Simulation summary

H_i point defect near the interface of a-Al₂O₃ on a-InGa₃Zn₂O₈, z = 0.6 Å into a-InGa₃Zn₂O₈ (z = 0 at interface 1), nearest bonded atoms 1 O at q = +1 and 1 Zn at q = -1 / HSE06 hybrid DFT (remark: one site in one model; one charge is only metastable; its depth differs with its charge; this method missed its lab check) / (+1/0) charge transition level above the VBM of amorphous InGa₃Zn₂O₈: 5.65 eV / E_CBM(a-InGa₃Zn₂O₈) − ε(+1/0): -2.79 eV / (+1/0) charge transition level above the VBM of amorphous Al₂O₃: 5.39 eV / E_CBM(a-Al₂O₃) − ε(+1/0): 0.05 eV
H_i point defect near the interface of a-HfO₂ on a-InGa₃Zn₂O₈, 3.3 Å deep in the amorphous InGa₃Zn₂O₈ measured from interface #2, number of O bonds 1 for charge +1 e and 1 for charge -1 e / TASK (remark: one site in one model; a metastable level in HSE06; the glass itself may hold the carrier; includes a wider rearrangement of the stack; the H stays a proton, with its electrons on the stack's own atoms; not converged with the cell's size; a charge may be bound only by the small cell; the same calculation in HSE06 missed its lab check) / (0/-1) charge transition level above the VBM of amorphous InGa₃Zn₂O₈: 2.26 eV